Computed values

formula  symmetry  case  method  remark  result
Ni₂LaP₂  I4/mmm  at 5 GPa  HSE06  -  DOS within ~0.2 eV of EF 0.266 states/eV per atom
IrNb  P4/mmm  -  LDA  -  DOS within ~0.2 eV of EF 0.789 states/eV per atom; average Fermi velocity 6.377 10⁵ m/s
TiSi2-type titanium digermanide  -  -1.5% uniaxial strain along [001]  HSE06  -  DOS within ~0.2 eV of EF 0.259 states/eV per atom; strain energy 2.898 meV/atom; σ_uniaxial (tensile > 0) -4.491 GPa
InAuZr  P6₃/mmc  -  HISS  -  DOS within ~0.2 eV of EF 0.255 states/eV per atom
AlPtRuTi  P4mm  -  TPSS  -  DOS within ~0.2 eV of EF 0.502 states/eV per atom; average Fermi velocity 3.082 10⁵ m/s
In₂Sc₄C  I4/mmm  on the lattice of Sc4In2O  r2SCAN+rVV10  -  DOS within ~0.2 eV of EF 0.973 states/eV per atom
Mo₂Nb₃TaC₃  P3m1  -  r2SCAN  -  DOS within ~0.2 eV of EF 0.378 states/eV per atom
ZrHf₃O₂S₂  P3m1  -  HISS  -  DOS within ~0.2 eV of EF 0.248 states/eV per atom
Al₂Au₃PdZr₂  P3m1  -  LDA  -  DOS within ~0.2 eV of EF 0.530 states/eV per atom
BaCaIrAgN  Imma  -  HSE06  -  DOS within ~0.2 eV of EF 0.372 states/eV per atom
PdNiSc₂  P4/mmm  -  r2SCAN  doubtful  DOS within ~0.2 eV of EF 0.574 states/eV per atom
AlInCu₆  P6̄m2  -  HSE06  -  DOS within ~0.2 eV of EF 0.278 states/eV per atom
CoTaGe  P4/nmm  +1.5% uniaxial strain along [001]  r2SCAN  -  DOS within ~0.2 eV of EF 0.396 states/eV per atom; strain energy 2.884 meV/atom; σ_uniaxial (tensile > 0) 4.388 GPa
TiOs2Ge  Fm-3m  -  MS-PBEl  -  DOS within ~0.2 eV of EF 0.020 states/eV per atom
Sn₂GeSi  Pmm2  -2.25% uniaxial strain along [010]  HSE06  -  DOS within ~0.2 eV of EF 0.019 states/eV per atom
CdAgCaSi₂  I4̄m2  -  rev-vdW-DF2  -  DOS within ~0.2 eV of EF 0.190 states/eV per atom